| formula | method | nuclear memories per centre |
|---|---|---|
| NV (charge state −1) in zinc-blende SiC with isotope fractions of 1.1% C-13 and 3.7% Si-29 | r2SCAN hyperfine tensors | 0.665 |